First-principles data

We ran HSE06 on a CuInSiTe4(1 1 0) slab (I-4) (top layer CuInTe2, then Te, from the bulk band edges) and found that its electron affinity is 4.1 eV. We ran r²SCAN on the (10-12) surface of YMgCuP2 (P3m1) (ending in P over YCu, from the bulk band edges) and found that its electron affinity is 3.6 eV. We ran r2SCAN+rVV10 on an Ag3Hg2In3Te8(1 1 0) slab (P-4) (top layer AgHg2InTe4, then Ag2In2Te4, from the bulk band edges) and found that its electron affinity is 4.9 eV. When a PrZnSbO(1 0 2) slab (P4/nmm) (top layer ZnO, then Sb, from the bulk band edges) is calculated with r²SCAN (remark: 4f levels left out), the electron affinity is 3.4 eV. We ran r²SCAN on the (01-12) surface of 57R-SiC (R3m) (ending in C (out of Si4C4) over SiC (out of Si3C3), half a plane of Si4C4, half a plane of Si4C4, Si4C4, Si3C3 (out of Si4C4) and Si3C3, from the bulk band edges) and found that its electron affinity is 3.8 eV. Experiment gives SiC (4H, P63mc) an electron affinity of 3.6 eV. We ran HSE06 on a CaIn2P2(10-11) slab (P6_3/mmc) (top layer half a layer of CaIn2, then In, from the bulk band edges) and found that its electron affinity is 1.9 eV. When a Bi3InS6(1 3 0) slab (Cmc2_1) (top layer S, then BiS, from the bulk band edges) is calculated with HSE06, the electron affinity is 4.0 eV. When a Ba3Zr2TiO9(10-12) slab (P-3m1) (top layer half a layer of O, then Ba3Zr2TiO3, from the bulk band edges) is calculated with HSE06, the electron affinity is 2.9 eV. We ran r²SCAN on a NbVO5(0 1 1) slab (Pnma) (top layer O, then half a layer of O and V, from the bulk band edges) and found that its electron affinity is 6.9 eV. We ran HSE06 on a barite-type BaBeF4(2 1 0) slab (top layer F, then F and BaBeF, from the bulk band edges) and found that its electron affinity is 0.5 eV. When a HfZrO4(0 0 1) slab (P2_1) (top layer O, then O and Zr, from the bulk band edges) is calculated with HSE06, the electron affinity is 2.9 eV. We ran HSE06 on the (001) surface of Zn5SeS4 (I-4m2) (ending in half a plane of Zn over Se, from the bulk band edges) and found that its electron affinity is 3.0 eV. We ran HSE06 on a Ba3Hf2TiO9(01-11) slab (P-3m1) (top layer Ba3O3, then Hf2TiO6, from the bulk band edges) and found that its electron affinity is 0.1 eV. We ran r²SCAN on the (010) surface of Ba2MgSi2O7 (C2/c) (ending in 2 Ba over 2 O, from the bulk band edges) and found that its electron affinity is -1.1 eV. We ran HSE06 on the (001) surface of Cu2MgV2O8 (P21/c) (ending in O over Mg, from the bulk band edges) and found that its electron affinity is 4.3 eV. When the (11-1) surface of V(PO4)F (C2/c) (ending in half a plane of O over P, half a plane of O and 2 O, from the bulk band edges) is calculated with HSE06, the electron affinity is 8.3 eV.